1. a-(Ta2O5)0.75(La2O3)0.25: r2SCAN+rVV10 (remark: a learned potential made the glass) optical dielectric constant 4.35, ε_static 22.7
2. a-Si0.66Ca0.34O1.087N0.382: r2SCAN+rVV10 (remark: a learned potential made the glass) optical dielectric constant 2.97, ε_static 9.50
3. a-(Ta2O5)0.262(ZrO2)0.462(Y2O3)0.154(Sc2O3)0.123: r2SCAN+rVV10 (remark: a learned potential made the glass) optical dielectric constant 4.39, ε_static 19.6
4. a-S50As40Se10: r2SCAN+rVV10 (remark: a learned potential made the glass) optical dielectric constant 6.65, ε_static 9.58
5. a-Hf0.57Al0.43O1.254N0.354: r2SCAN+rVV10 (remark: a learned potential made the glass) optical dielectric constant 4.37, ε_static 18.4
6. a-(ZnO)0.54(GeO2)0.3(WO3)0.16: r2SCAN+rVV10 (remark: a learned potential made the glass) optical dielectric constant 3.61, ε_static 11.8
7. a-(SnO2)0.817(Ga2O3)0.183: r2SCAN+rVV10 (remark: a learned potential made the glass) optical dielectric constant 4.14, ε_static 14.4
8. a-(HfO2)0.675(Al2O3)0.183(TiO2)0.071(ZrO2)0.071: r2SCAN+rVV10 (remark: a learned potential made the glass) optical dielectric constant 4.04, ε_static 17.9
9. a-(TiO2)0.714(HfO2)0.205(Y2O3)0.081: r2SCAN+rVV10 (remark: a learned potential made the glass) optical dielectric constant 5.18, ε_static 27.8
10. amorphous Sb50S25Se25: r2SCAN+rVV10 (remark: a learned potential made the glass) optical dielectric constant 12.4, ε_static 35.4
11. a-(SnO2)0.66(ZnO)0.27(HfO2)0.07: r2SCAN+rVV10 (remark: a learned potential made the glass) optical dielectric constant 4.29, ε_static 15.3
12. amorphous Ti50Hf30La20 oxide: r2SCAN+rVV10 (remark: a learned potential made the glass) optical dielectric constant 4.84, ε_static 23.7